First-principles data

PBE0 gives LiFe2CrO4 [C2] a magnetic moment of 0.00 μB per atom.
DFT-r2SCAN gives Ca3Ir(CN)3 [P63/m] a density of 4.03 g/cm³ and a cohesive energy of 5.81 eV/atom.
DFT-r2SCAN gives CoNiPt5 intermetallic [Amm2] a theoretical band gap of 0.00 eV.
DFT-r2SCAN gives YV2Al4 intermetallic [I4/mmm] a bulk modulus of 120 GPa.